Relaxed structures from a DFT study of Al(N(CH3)2)3 adsorbed on Al/Ni-terminated NiAl(110) precovered with 2.4 dmap per nm²

They can include metastable forms and reference structures, such as a clean host or a free molecule. Learned potentials proposed many of the starting structures, and made any amorphous part.

A slab (Al57C26H66N7Ni56O4), relaxed in rev-vdW-DF2 with the first 56 atoms held:
216
Lattice="14.112 0 0 -4.704 11.6418 0 0 0 27.5" pbc="T T F"
Ni 0 0 6
Ni 7.056 0 6
Al 4.704 0.832 6
Al 11.76 0.832 6
Ni 2.352 1.663 6
Ni 9.408 1.663 6
Al 0 2.495 6
Al 7.056 2.495 6
Ni 4.704 3.326 6
Ni 11.76 3.326 6
Al 2.352 4.158 6
Al 9.408 4.158 6
Ni 0 4.989 6
Ni 7.056 4.989 6
Al -2.352 5.821 6
Al 4.704 5.821 6
Ni 2.352 6.652 6
Ni 9.408 6.652 6
Al 0 7.484 6
Al 7.056 7.484 6
Ni -2.352 8.316 6
Ni 4.704 8.316 6
Al 2.352 9.147 6
Al 9.408 9.147 6
Ni 0 9.979 6
Ni 7.056 9.979 6
Al -2.352 10.81 6
Al 4.704 10.81 6
Ni 3.528 0 8.037
Ni 10.584 0 8.037
Al 1.176 0.832 8.037
Al 8.232 0.832 8.037
Ni 5.88 1.663 8.037
Ni 12.936 1.663 8.037
Al 3.528 2.495 8.037
Al 10.584 2.495 8.037
Ni 1.176 3.326 8.037
Ni 8.232 3.326 8.037
Al -1.176 4.158 8.037
Al 5.88 4.158 8.037
Ni 3.528 4.989 8.037
Ni 10.584 4.989 8.037
Al 1.176 5.821 8.037
Al 8.232 5.821 8.037
Ni -1.176 6.652 8.037
Ni 5.88 6.652 8.037
Al 3.528 7.484 8.037
Al 10.584 7.484 8.037
Ni 1.176 8.316 8.037
Ni 8.232 8.316 8.037
Al -1.176 9.147 8.037
Al 5.88 9.147 8.037
Ni -3.528 9.979 8.037
Ni 3.528 9.979 8.037
Al 1.176 10.81 8.037
Al 8.232 10.81 8.037
Al 4.713 0.832 10.049
Al 11.787 0.846 10.004
Ni 9.412 1.643 10.029
Al 0.013 2.496 10.041
Al 7.061 2.502 10.046
Ni 11.765 3.328 10.012
Al 9.411 4.163 10.045
Al 4.698 5.806 10.037
Al 11.743 5.811 10.032
Ni 2.312 6.641 10.048
Ni 9.396 6.648 10.039
Al 7.065 7.475 10.04
Al 9.4 9.148 10.036
Ni 7.032 9.98 10.041
Al -2.364 10.834 10.047
Ni 0.02 0.01 10.066
Ni 7.096 0.007 10.058
Ni 2.366 1.668 10.118
Ni 4.685 3.31 10.07
Al 2.34 4.146 10.055
Ni 0.008 5.01 10.062
Al -0.006 7.487 10.082
Ni -2.331 8.326 10.077
Ni 4.706 8.338 10.094
Al 2.357 9.15 10.08
Ni -0.017 9.96 10.087
Al 4.7 10.803 10.098
Ni 7.071 4.998 10.164
Ni 10.665 0.113 11.9
Ni 5.896 1.708 11.95
Ni 12.959 1.664 11.947
Ni 8.287 3.289 11.926
Ni 3.523 4.922 11.945
Ni -1.243 6.548 11.94
Ni 5.864 6.689 11.903
Ni 3.508 0.04 11.96
Ni 1.172 3.281 11.966
Ni 10.55 4.989 11.98
Ni 1.25 8.276 12.002
Ni 8.221 8.285 11.961
Ni -3.558 9.993 11.958
Ni 3.495 10 12.044
Al 10.612 2.531 12.133
Al -1.185 4.119 12.123
Al 3.51 7.39 12.106
Al 10.56 7.484 12.087
Al 8.217 10.789 12.11
Al 1.175 10.871 12.096
Al 5.934 9.112 12.244
Al -1.266 9.266 12.199
Al 5.893 4.16 12.263
Al 8.237 0.858 12.377
Al 1.18 5.737 12.382
Al 1.145 0.811 12.468
Al 3.536 2.481 12.605
Al 8.285 5.843 12.561
O -0.348 8.289 13.444
O 6.92 5.013 13.679
O 4.855 9.437 13.701
H 5.724 11.246 14.17
O 3.494 2.534 14.395
H 12.847 0.292 14.699
N 8.255 0.73 14.699
H 9.027 2.671 14.743
N 0.94 5.957 14.711
H 8.881 8.422 14.748
H 9.802 10.285 14.683
C 5.156 10.43 14.681
H 6.158 0.438 14.792
H 13.265 2.011 14.788
H 6.672 2.127 14.791
H 2.278 4.303 14.809
H -1.156 5.669 14.782
H 10.518 7.738 14.833
H 1.86 7.828 14.801
N 0.807 0.69 14.88
H -0.182 4.19 14.878
H 3.022 5.901 14.911
C -0.234 8.215 14.859
H 3.033 10.349 14.923
H 10.254 1.413 14.956
H 10.774 5.32 15.003
N 8.948 6.346 15.033
H 3.481 0.587 15.072
C 6.84 5.049 15.117
H -0.753 10.303 15.125
H -2.629 10.65 15.079
C 13.514 1.017 15.186
C 6.92 1.128 15.177
C 9.228 1.703 15.221
H 4.807 4.29 15.173
C -0.241 5.237 15.209
C 2.156 5.309 15.229
H 7.049 7.163 15.222
C 0.957 7.344 15.216
H 0.98 9.965 15.245
C 3.854 11.018 15.224
H 4.969 6.072 15.252
C 9.504 7.676 15.262
H -1.174 7.775 15.251
H 6.98 9.476 15.327
C -3.664 10.938 15.285
C 3.165 1.603 15.389
H 1.288 2.622 15.523
H 7.317 4.128 15.504
C -0.019 9.581 15.5
H 9.399 4.351 15.558
C 5.404 5.117 15.586
C 9.851 5.345 15.601
C 7.598 6.278 15.586
C 1.654 1.598 15.683
C 6.042 9.843 15.77
H 13.346 0.99 16.283
H 6.904 1.127 16.285
H 9.139 1.789 16.323
H -0.28 5.273 16.317
H 2.125 5.265 16.338
H 1.055 7.318 16.323
H 9.561 7.901 16.348
H 5.545 9.004 16.284
H 3.868 11.073 16.333
H -3.885 10.804 16.365
H 4.953 2.138 16.506
H 6.291 10.614 16.519
H -0.104 9.517 16.597
C 3.887 1.967 16.691
H 5.367 5.072 16.687
H 10.094 5.58 16.661
H 7.616 6.316 16.7
H 1.483 1.348 16.752
H 3.466 2.898 17.107
H 3.526 8.243 17.269
H 3.778 1.172 17.445
H 3.877 6.57 17.765
H 6.963 3.639 18.061
C 3.743 7.594 18.144
H 9.211 9.136 18.201
H 7.492 9.591 18.277
H 8.197 4.838 18.532
H 4.595 10.125 18.557
H 2.836 7.605 18.785
H 4.616 3.939 18.888
C 7.288 4.322 18.876
N 4.918 8.043 18.868
C 8.319 9.162 18.86
Al 6.389 7.052 19.121
N 6.247 5.269 19.225
H 9.97 7.082 19.4
N 7.98 7.839 19.35
C 4.757 9.393 19.375
H 7.568 3.681 19.737
C 5.037 4.6 19.673
H 8.555 9.861 19.69
H 4.264 5.332 19.949
H 5.644 9.711 19.942
C 9.088 7.226 20.06
H 3.881 9.468 20.052
H 8.803 6.245 20.465
H 5.231 3.965 20.561
H 9.422 7.855 20.91

A slab (Al57C26H66N7Ni56O4), relaxed in rev-vdW-DF2 with the first 56 atoms held:
216
Lattice="14.112 0 0 -4.704 11.6418 0 0 0 27.5" pbc="T T F"
Ni 0 0 6
Ni 7.056 0 6
Al 4.704 0.832 6
Al 11.76 0.832 6
Ni 2.352 1.663 6
Ni 9.408 1.663 6
Al 0 2.495 6
Al 7.056 2.495 6
Ni 4.704 3.326 6
Ni 11.76 3.326 6
Al 2.352 4.158 6
Al 9.408 4.158 6
Ni 0 4.989 6
Ni 7.056 4.989 6
Al -2.352 5.821 6
Al 4.704 5.821 6
Ni 2.352 6.652 6
Ni 9.408 6.652 6
Al 0 7.484 6
Al 7.056 7.484 6
Ni -2.352 8.316 6
Ni 4.704 8.316 6
Al 2.352 9.147 6
Al 9.408 9.147 6
Ni 0 9.979 6
Ni 7.056 9.979 6
Al -2.352 10.81 6
Al 4.704 10.81 6
Ni 3.528 0 8.037
Ni 10.584 0 8.037
Al 1.176 0.832 8.037
Al 8.232 0.832 8.037
Ni 5.88 1.663 8.037
Ni 12.936 1.663 8.037
Al 3.528 2.495 8.037
Al 10.584 2.495 8.037
Ni 1.176 3.326 8.037
Ni 8.232 3.326 8.037
Al -1.176 4.158 8.037
Al 5.88 4.158 8.037
Ni 3.528 4.989 8.037
Ni 10.584 4.989 8.037
Al 1.176 5.821 8.037
Al 8.232 5.821 8.037
Ni -1.176 6.652 8.037
Ni 5.88 6.652 8.037
Al 3.528 7.484 8.037
Al 10.584 7.484 8.037
Ni 1.176 8.316 8.037
Ni 8.232 8.316 8.037
Al -1.176 9.147 8.037
Al 5.88 9.147 8.037
Ni -3.528 9.979 8.037
Ni 3.528 9.979 8.037
Al 1.176 10.81 8.037
Al 8.232 10.81 8.037
Al 11.785 0.848 10.003
Ni 9.412 1.646 10.028
Al 0.013 2.498 10.043
Al 7.061 2.505 10.047
Ni 11.762 3.33 10.014
Al 9.409 4.165 10.047
Al 4.699 5.807 10.034
Al 11.746 5.813 10.041
Ni 2.309 6.639 10.047
Ni 9.398 6.649 10.04
Al 7.067 7.477 10.038
Al 9.397 9.148 10.04
Ni 7.035 9.984 10.038
Al -2.37 10.835 10.048
Ni 0.015 0.01 10.072
Ni 7.097 0.009 10.067
Al 4.71 0.834 10.051
Ni 2.364 1.668 10.115
Ni 4.687 3.311 10.069
Al 2.342 4.146 10.055
Ni 0.008 5.012 10.064
Al -0.01 7.487 10.078
Ni -2.335 8.327 10.08
Ni 4.705 8.341 10.088
Al 2.352 9.151 10.072
Ni -0.026 9.96 10.084
Al 4.702 10.807 10.086
Ni 7.071 5 10.169
Ni 10.661 0.108 11.896
Ni 12.951 1.67 11.943
Ni 8.283 3.292 11.932
Ni 3.532 4.921 11.945
Ni 5.864 6.694 11.896
Ni 3.497 0.045 11.961
Ni 5.895 1.718 11.95
Ni 1.177 3.284 11.968
Ni 10.541 4.991 11.983
Ni -1.232 6.553 11.954
Ni 1.249 8.278 11.991
Ni 8.216 8.284 11.969
Ni -3.564 9.996 11.964
Ni 3.479 10.027 12.023
Al 10.606 2.529 12.138
Al -1.185 4.127 12.124
Al 3.512 7.396 12.091
Al 10.555 7.485 12.092
Al 8.208 10.79 12.12
Al 1.158 10.875 12.089
Al 5.935 9.124 12.224
Al -1.272 9.274 12.194
Al 5.897 4.173 12.283
Al 8.239 0.859 12.376
Al 1.196 5.738 12.379
Al 1.134 0.816 12.47
Al 3.535 2.486 12.62
Al 8.272 5.849 12.583
O -0.373 8.253 13.422
O 4.772 9.431 13.619
O 6.927 5.004 13.715
O 3.531 2.505 14.416
H 5.78 11.027 14.455
H 6.131 0.44 14.73
H 12.77 0.426 14.719
N 8.24 0.658 14.674
H -0.846 2.125 14.691
N 1.034 5.98 14.707
H 9.629 10.354 14.734
H 6.701 2.111 14.779
H 9.07 2.575 14.778
H 2.451 4.393 14.833
H -1.041 5.584 14.836
H 3.127 6.028 14.837
H 1.844 7.904 14.77
C -0.268 8.169 14.839
C 5.04 10.253 14.756
N 0.748 0.739 14.867
H 0.008 4.16 14.885
H 10.891 5.444 14.915
H 10.457 7.81 14.858
H 8.78 8.388 14.869
H 2.909 10.306 14.884
H 3.397 0.535 15.005
H 10.258 1.275 14.953
C 6.911 1.096 15.141
N 8.991 6.309 15.064
H -0.941 10.207 15.116
H -2.782 10.637 15.111
C 13.473 1.15 15.155
C 9.242 1.588 15.228
C 6.943 4.91 15.152
C -0.094 5.196 15.232
C 2.298 5.412 15.21
C 0.973 7.372 15.198
H -1.181 7.663 15.213
C 3.755 10.933 15.211
H 4.937 4.073 15.258
C 9.47 7.664 15.326
H 0.809 10.005 15.267
C -3.799 10.989 15.312
C 3.143 1.552 15.37
H 7.479 3.981 15.423
H 9.614 4.319 15.391
H 1.322 2.663 15.463
C 9.983 5.341 15.527
H 5.046 5.837 15.518
H 7.076 7.006 15.451
H 6.605 8.987 15.519
C -0.161 9.539 15.498
C 1.633 1.627 15.654
C 5.537 4.873 15.715
C 7.685 6.121 15.689
C 5.642 9.393 15.858
H 4.973 8.548 16.092
H 6.883 1.064 16.247
H 13.314 1.204 16.25
H 9.151 1.649 16.333
H -0.105 5.219 16.341
H 2.303 5.416 16.32
H 1.081 7.362 16.304
H 3.723 11.002 16.32
H 9.56 7.855 16.418
H -4.019 10.898 16.396
H 4.956 1.901 16.516
H 10.228 5.498 16.601
H -0.263 9.456 16.592
H 1.437 1.414 16.728
C 3.879 1.808 16.689
H 5.567 4.711 16.806
H 7.771 6.052 16.798
H 5.804 9.982 16.774
H 3.528 2.749 17.146
H 3.702 0.989 17.405
H 7.635 3.415 17.723
H 7.43 11.261 17.714
H 2.058 9.331 17.805
H 11.331 1.196 17.912
H 6.64 2.056 18.302
H 3.775 9.222 18.264
C 11.639 0.287 18.449
C 7.42 2.77 18.6
H 9.98 3.657 18.608
C 2.774 9.478 18.64
H 0.647 11.145 18.849
H 6.593 9.303 18.994
Al 8.841 0.31 19.091
N 8.613 2.086 19.063
N 2.735 10.841 19.142
N 5.797 11.278 19.071
H 12.413 0.575 19.191
H 6.995 3.427 19.387
H 2.509 8.745 19.429
C 9.647 3.028 19.46
C 1.419 11.193 19.645
C 6.173 10.033 19.718
H 10.527 2.504 19.859
H 6.117 0.569 20.059
H 9.28 3.717 20.247
H 5.305 9.564 20.204
H 6.946 10.197 20.495
H 1.099 10.502 20.45

A slab (Al57C26H66N7Ni56O4), relaxed in rev-vdW-DF2 with the first 56 atoms held:
216
Lattice="14.112 0 0 -4.704 11.6418 0 0 0 27.5" pbc="T T F"
Ni 0 0 6
Ni 7.056 0 6
Al 4.704 0.832 6
Al 11.76 0.832 6
Ni 2.352 1.663 6
Ni 9.408 1.663 6
Al 0 2.495 6
Al 7.056 2.495 6
Ni 4.704 3.326 6
Ni 11.76 3.326 6
Al 2.352 4.158 6
Al 9.408 4.158 6
Ni 0 4.989 6
Ni 7.056 4.989 6
Al -2.352 5.821 6
Al 4.704 5.821 6
Ni 2.352 6.652 6
Ni 9.408 6.652 6
Al 0 7.484 6
Al 7.056 7.484 6
Ni -2.352 8.316 6
Ni 4.704 8.316 6
Al 2.352 9.147 6
Al 9.408 9.147 6
Ni 0 9.979 6
Ni 7.056 9.979 6
Al -2.352 10.81 6
Al 4.704 10.81 6
Ni 3.528 0 8.037
Ni 10.584 0 8.037
Al 1.176 0.832 8.037
Al 8.232 0.832 8.037
Ni 5.88 1.663 8.037
Ni 12.936 1.663 8.037
Al 3.528 2.495 8.037
Al 10.584 2.495 8.037
Ni 1.176 3.326 8.037
Ni 8.232 3.326 8.037
Al -1.176 4.158 8.037
Al 5.88 4.158 8.037
Ni 3.528 4.989 8.037
Ni 10.584 4.989 8.037
Al 1.176 5.821 8.037
Al 8.232 5.821 8.037
Ni -1.176 6.652 8.037
Ni 5.88 6.652 8.037
Al 3.528 7.484 8.037
Al 10.584 7.484 8.037
Ni 1.176 8.316 8.037
Ni 8.232 8.316 8.037
Al -1.176 9.147 8.037
Al 5.88 9.147 8.037
Ni -3.528 9.979 8.037
Ni 3.528 9.979 8.037
Al 1.176 10.81 8.037
Al 8.232 10.81 8.037
Al -0.005 2.474 10.044
Al 7.107 2.517 10.034
Ni 4.734 3.315 10.029
Ni -0.011 4.976 9.999
Ni 7.063 4.999 10.026
Al 4.714 5.832 10.038
Al 11.733 5.794 10.02
Al -0.002 7.473 10.045
Al 7.031 7.478 10.034
Ni -2.413 8.281 10.023
Al -2.338 10.813 10.021
Ni 9.368 11.607 10.036
Ni 7.082 0.029 10.087
Al 4.73 0.831 10.098
Al 11.747 0.83 10.062
Ni 2.404 1.668 10.091
Ni 9.41 1.663 10.076
Ni 11.741 3.299 10.065
Al 9.416 4.149 10.062
Al 2.377 4.154 10.055
Ni 2.382 6.673 10.118
Ni 9.396 6.668 10.083
Ni 4.696 8.324 10.061
Al 9.367 9.127 10.068
Al 2.369 9.157 10.063
Ni 0.033 9.993 10.122
Ni 7.062 9.98 10.069
Al 4.712 10.838 10.069
Ni 6.031 1.729 11.926
Ni 1.192 3.29 11.939
Ni 3.613 4.992 11.93
Ni -1.274 6.597 11.902
Ni 1.146 8.384 11.932
Ni -3.543 9.984 11.88
Ni 3.45 0.033 11.979
Ni 10.574 0.105 12.006
Ni 12.881 1.648 11.972
Ni 8.338 3.278 12.009
Ni 10.582 4.992 11.956
Ni 5.838 6.654 11.985
Ni 8.15 8.265 12.006
Al -1.24 9.101 12.046
Ni 3.537 10.017 11.973
Al 1.119 0.821 12.062
Al -1.156 4.147 12.14
Al 5.939 4.162 12.148
Al 1.143 5.721 12.081
Al 5.867 9.198 12.12
Al 8.225 5.792 12.156
Al 1.197 10.829 12.272
Al 3.594 2.522 12.373
Al 10.571 7.53 12.457
Al 8.223 10.788 12.454
Al 3.542 7.542 12.588
Al 8.256 0.824 12.806
Al 10.704 2.596 12.906
O 1.76 6.877 13.409
O -0.105 10.947 13.617
Al 8.498 8.479 14.361
H 2.594 0.428 14.53
H 1.365 2.472 14.509
N 10.349 7.747 14.451
N 8.375 10.468 14.504
H -3.672 10.867 14.522
O 8.165 0.582 14.566
N 3.476 2.328 14.607
O 10.97 3.136 14.586
H -2.423 9.401 14.641
H 6.258 10.641 14.643
H 5.557 0.761 14.689
H 7.298 3.106 14.739
H 2.208 4.01 14.717
H 9.588 5.753 14.665
H -0.6 6.438 14.718
H -0.219 8.175 14.69
C 4.694 0.089 14.824
C 1.501 6.925 14.829
N 3.768 7.796 14.804
H 0.015 0.621 14.924
H 4.651 4.051 14.885
H 3.711 5.697 14.898
H 5.326 6.407 14.894
H 5.65 8.709 14.95
H 2.068 8.977 14.936
H 4.24 9.856 14.865
H 11.849 0.476 14.975
H -0.714 2.339 15.031
C 2.207 2.957 15.024
H 11.316 5.929 14.956
C 3.428 0.912 15.061
H 5.522 2.537 15.102
C 10.342 6.424 15.104
C 0.06 7.212 15.138
C 7.161 11.028 15.129
C 9.536 11.174 15.061
H 1.779 5.943 15.25
H 7.292 5.852 15.236
C -2.851 8.589 15.249
C 4.573 3.036 15.289
H 8.949 3.125 15.322
C 4.312 6.523 15.289
C 2.416 8.01 15.332
C 4.617 8.902 15.265
H -0.824 4.061 15.384
C 7.935 2.798 15.579
H -2.03 7.981 15.638
C 7.892 1.284 15.763
C -1.058 3.062 15.794
C 11.523 2.933 15.869
N 7.773 7.796 15.929
H 1.234 10.358 15.963
C 0.245 10.824 16.023
H 3.184 0.925 16.142
H 6.874 1.004 16.101
H 2.067 2.867 16.116
H -3.368 9.021 16.125
H -0.528 10.043 16.085
H 9.671 10.977 16.141
H 11.282 1.909 16.21
C 7.443 6.409 16.177
H 10.141 6.529 16.181
H -0.083 7.261 16.231
H 7.114 10.816 16.211
H 9.749 0.423 16.387
H 4.386 3.078 16.38
H 4.323 6.495 16.396
H 2.429 8.059 16.439
H 4.603 8.94 16.37
H 7.6 3.313 16.496
H 8.238 5.88 16.746
H 9.896 4.044 16.83
H 6.523 6.31 16.79
C 8.854 0.824 16.881
C 10.976 3.899 16.929
H 11.464 4.88 16.863
N -0.302 2.889 17.031
H 0.214 11.407 16.955
H 0.313 4.89 17.114
H 8.337 9.491 17.077
H 13.233 0.885 17.249
C 7.984 8.458 17.201
H 9.175 1.698 17.497
C 0.019 4.077 17.795
H 8.742 7.928 17.824
H 7.054 8.493 17.814
H 5.418 10.359 17.846
N 3.604 11.424 17.756
C -0.65 1.76 17.868
H 11.169 3.496 17.935
H 6.525 0.851 18.117
H -0.81 4.449 18.436
H 0.204 1.504 18.52
H 12.587 1.943 18.533
H 0.874 3.864 18.461
C 4.672 10.798 18.523
C 7.322 0.338 18.672
H 4.262 9.997 19.157
H 5.199 11.524 19.187
H 2.16 11.176 19.267
H 7.777 1.078 19.373

A slab (Al57C26H66N7Ni56O4), relaxed in rev-vdW-DF2 with the first 56 atoms held:
216
Lattice="14.112 0 0 -4.704 11.6418 0 0 0 27.5" pbc="T T F"
Ni 0 0 6
Ni 7.056 0 6
Al 4.704 0.832 6
Al 11.76 0.832 6
Ni 2.352 1.663 6
Ni 9.408 1.663 6
Al 0 2.495 6
Al 7.056 2.495 6
Ni 4.704 3.326 6
Ni 11.76 3.326 6
Al 2.352 4.158 6
Al 9.408 4.158 6
Ni 0 4.989 6
Ni 7.056 4.989 6
Al -2.352 5.821 6
Al 4.704 5.821 6
Ni 2.352 6.652 6
Ni 9.408 6.652 6
Al 0 7.484 6
Al 7.056 7.484 6
Ni -2.352 8.316 6
Ni 4.704 8.316 6
Al 2.352 9.147 6
Al 9.408 9.147 6
Ni 0 9.979 6
Ni 7.056 9.979 6
Al -2.352 10.81 6
Al 4.704 10.81 6
Ni 3.528 0 8.037
Ni 10.584 0 8.037
Al 1.176 0.832 8.037
Al 8.232 0.832 8.037
Ni 5.88 1.663 8.037
Ni 12.936 1.663 8.037
Al 3.528 2.495 8.037
Al 10.584 2.495 8.037
Ni 1.176 3.326 8.037
Ni 8.232 3.326 8.037
Al -1.176 4.158 8.037
Al 5.88 4.158 8.037
Ni 3.528 4.989 8.037
Ni 10.584 4.989 8.037
Al 1.176 5.821 8.037
Al 8.232 5.821 8.037
Ni -1.176 6.652 8.037
Ni 5.88 6.652 8.037
Al 3.528 7.484 8.037
Al 10.584 7.484 8.037
Ni 1.176 8.316 8.037
Ni 8.232 8.316 8.037
Al -1.176 9.147 8.037
Al 5.88 9.147 8.037
Ni -3.528 9.979 8.037
Ni 3.528 9.979 8.037
Al 1.176 10.81 8.037
Al 8.232 10.81 8.037
Al 11.787 0.847 10.004
Ni 9.412 1.642 10.029
Al 0.014 2.496 10.042
Al 7.06 2.501 10.043
Ni 11.766 3.329 10.011
Al 9.411 4.163 10.045
Al 4.697 5.806 10.035
Al 11.744 5.812 10.032
Ni 2.31 6.641 10.047
Ni 9.397 6.649 10.042
Al 7.065 7.475 10.042
Al 9.401 9.149 10.035
Ni 7.033 9.981 10.041
Al -2.364 10.834 10.048
Ni 0.021 0.01 10.067
Ni 7.096 0.007 10.058
Al 4.713 0.832 10.05
Ni 2.367 1.668 10.118
Ni 4.684 3.309 10.07
Al 2.34 4.146 10.054
Ni 0.008 5.01 10.062
Al -0.006 7.488 10.081
Ni -2.332 8.326 10.079
Ni 4.706 8.338 10.094
Al 2.356 9.15 10.08
Ni -0.018 9.96 10.088
Al 4.7 10.803 10.098
Ni 7.071 4.997 10.165
Ni 10.666 0.113 11.9
Ni 5.899 1.709 11.95
Ni 12.959 1.665 11.946
Ni 8.285 3.282 11.923
Ni 3.524 4.923 11.944
Ni -1.243 6.548 11.94
Ni 5.856 6.688 11.902
Ni 3.507 0.039 11.961
Ni 1.173 3.282 11.966
Ni 10.556 4.989 11.979
Ni 1.247 8.275 12.001
Ni 8.226 8.291 11.96
Ni -3.558 9.994 11.959
Ni 3.494 10.001 12.044
Al 10.613 2.531 12.132
Al -1.183 4.12 12.125
Al 3.507 7.392 12.104
Al 10.561 7.484 12.094
Al 8.217 10.791 12.11
Al 1.175 10.872 12.096
Al 5.934 9.112 12.242
Al -1.266 9.265 12.203
Al 5.896 4.161 12.263
Al 8.238 0.857 12.38
Al 1.182 5.738 12.384
Al 1.145 0.814 12.472
Al 8.28 5.839 12.514
Al 3.539 2.482 12.601
O -0.343 8.296 13.449
O 6.931 5.034 13.666
O 4.855 9.436 13.697
H 5.725 11.246 14.164
O 3.503 2.535 14.391
H 12.847 0.308 14.696
N 8.262 0.734 14.698
H 9.041 2.674 14.747
N 0.959 5.962 14.707
H 9.793 10.296 14.687
C 5.157 10.43 14.677
H 6.164 0.45 14.793
H 13.269 2.026 14.785
H 6.684 2.137 14.796
H 2.302 4.312 14.804
H -1.136 5.666 14.789
H 1.872 7.838 14.794
H 8.903 8.432 14.769
N 0.808 0.699 14.875
H -0.156 4.191 14.88
H 3.043 5.912 14.898
H 10.543 7.757 14.864
C -0.224 8.216 14.862
H 3.034 10.354 14.917
H 10.264 1.41 14.953
H 10.808 5.343 15.043
H 3.481 0.589 15.068
C 6.868 5.058 15.106
N 8.978 6.36 15.057
H -2.634 10.654 15.068
C 13.516 1.03 15.183
C 6.929 1.137 15.178
C 9.24 1.703 15.221
H 4.839 4.287 15.17
C -0.217 5.238 15.211
C 2.18 5.319 15.221
H 7.075 7.171 15.215
C 0.972 7.35 15.213
H 0.975 9.978 15.241
H -0.763 10.296 15.151
C 3.856 11.02 15.221
H 4.992 6.068 15.271
C 9.526 7.69 15.287
H -1.16 7.769 15.255
H 6.983 9.478 15.32
C -3.666 10.947 15.282
C 3.169 1.605 15.385
H 1.296 2.632 15.515
H 7.354 4.136 15.479
C -0.015 9.58 15.509
H 9.431 4.363 15.57
C 5.436 5.111 15.588
C 9.877 5.359 15.628
C 7.622 6.287 15.585
C 1.658 1.607 15.677
C 6.045 9.845 15.764
H 13.349 1.003 16.28
H 6.914 1.133 16.287
H 9.153 1.786 16.324
H -0.252 5.274 16.319
H 2.154 5.278 16.33
H 1.076 7.323 16.319
H 5.551 9.006 16.28
H 3.87 11.072 16.33
H 9.577 7.921 16.374
H -3.88 10.818 16.364
H 4.957 2.135 16.503
H 6.294 10.617 16.512
H -0.083 9.509 16.607
H 1.484 1.359 16.746
C 3.89 1.968 16.687
H 5.41 5.051 16.689
H 10.107 5.585 16.693
H 7.617 6.322 16.7
H 3.473 2.9 17.104
H 3.537 8.235 17.253
H 3.778 1.172 17.442
H 3.915 6.567 17.747
H 7.075 3.695 18.076
C 3.759 7.587 18.127
H 9.194 9.219 18.208
H 7.469 9.651 18.283
H 4.565 10.133 18.547
H 8.274 4.919 18.569
H 2.848 7.58 18.762
H 4.709 3.941 18.87
C 7.371 4.383 18.897
N 4.921 8.055 18.86
C 8.302 9.238 18.868
Al 6.41 7.093 19.122
N 6.304 5.308 19.23
H 9.985 7.193 19.442
N 7.982 7.914 19.368
C 4.732 9.402 19.366
C 5.103 4.612 19.66
H 8.529 9.945 19.693
H 7.65 3.748 19.763
H 4.309 5.327 19.924
H 5.61 9.736 19.94
H 3.85 9.462 20.036
C 9.095 7.328 20.093
H 8.823 6.345 20.505
H 5.298 3.982 20.551
H 9.409 7.971 20.939
